According to r2SCAN meta-GGA, orthorhombic perovskite calcium iridate has a formation energy per atom of -1.86 eV atom⁻¹.

At the r2SCAN meta-GGA level, Na2IrF6 (P-31m) shows a formation energy per atom of -2.33 eV atom⁻¹.

At the r2SCAN meta-GGA level, Hf₅Co (Cmcm) shows a formation energy per atom of -0.03 eV atom⁻¹.

According to r2SCAN meta-GGA, Y₃PbC (Pm-3m) has a formation energy per atom of -0.72 eV atom⁻¹.

At the r2SCAN meta-GGA level, Ni7Pd (Fm-3m) shows a formation energy per atom of 0.04 eV atom⁻¹.

At the r2SCAN meta-GGA level, Zr₂CuAs (P2₁/m) shows a formation energy per atom of -0.81 eV atom⁻¹.

According to r2SCAN meta-GGA, NaTlO (C2/m) has a formation energy per atom of -1.09 eV atom⁻¹.

According to r2SCAN meta-GGA, TiNb3Al2C2 (P3m1) has a formation energy per atom of -0.66 eV atom⁻¹.